First-principles data

## gaseous GeF(OH), name: fluoro(hydroxo)germanium
ωB97M-V//ωB97X-D3(BJ) results
Ge 4s component of the MO emptied upon vertical ionization: 36 %
O 2p component of the MO emptied upon vertical ionization: 23 %
Ge 4p component of the MO emptied upon vertical ionization: 21 %
F 2p component of the MO emptied upon vertical ionization: 14 %
rms radius of the orbital vacated by ionization without geometry relaxation: 1.6 Å